r2SCAN + T-matrix and Boltzmann transport run on wurtzite BeO (space group #186), point defect C_Be, [defect] = 1×10²⁰ cm⁻³, q = +2, ignoring scattering from mobile carriers (remark: this method missed its lab check on dopants that give free carriers; the defect's scattering is probably a little low) finished: lattice thermal conductivity perpendicular to the c axis at 300 K = 178 W/m-K, c-axis lattice thermal conductivity κL at 300 K = 173 W/m-K
G0W0 from r2SCAN run on free-standing monolayer 1T-ZrSe2 finished: calculated bandgap energy (Eg) = 1.74 eV
r²SCAN run on an O vacancy holding one H in amorphous Ga-Zn oxide (Ga:Zn = 1:2), charge 0, with H bonded to Ga at 1.68 Å, Zn at 1.93 Å, and 2.60 Å from the nearest O (remark: a learned potential made the glass) finished: Bader charge of H = -0.47 e
ωB97M-V//r2SCAN+rVV10 run on a-Ta2O5 with an OH site density of 4.7 sites/nm², reaction O-H* + Ru(EtCp)2 → O-Ru(EtCp)* + EtCpH (Ru(EtCp)2 = bis(ethylcyclopentadienyl)ruthenium) at a full inhibitor layer of (dimethylamino)trimethylsilane (bound by SiMe3(NMe2) + H* → SiC3H9* + C2H7N; 3.9 per nm²), less one molecule per cell,, simulation cell cross-section 1.27 nm² (remark: not checked against measurements; crowded by its periodic images; one patch of a glass that a learned potential made; the slab has a lower form) finished: activation barrier from the adsorbed state = 2.70 eV